wurtzite Al0.67Sc0.33N with La on 8.33% of the cation sites, (0001) film at -3% biaxial strain, one quasi-random Al28Sc16La4N48 cell, lowest unconstrained path found for polarization reversal in 48 formula units by r²SCAN (remark: not checked against measurements) => energy barrier for polarization reversal 50.2 meV per formula unit